Simulation summary

Task: estimate the PBE result for a thin film exposing the (010) face of NbMn (film thickness ~11 Å, {110}-oriented with respect to the parent cubic axes, Ti in place of the outermost Mn).
Answer: theoretical band-gap energy 0.00 eV

Task: estimate the PBEsol result for the (100) surface of CoNi3 (space group I4/mmm) (6.9 Å film).
Answer: electronic DOS in a window of about ±0.2 eV centered on the Fermi energy 1.519 states/eV per atom, spin polarization around the Fermi energy -75.45 % and maximum spin magnetic moment on a single atom 1.886 Bohr magnetons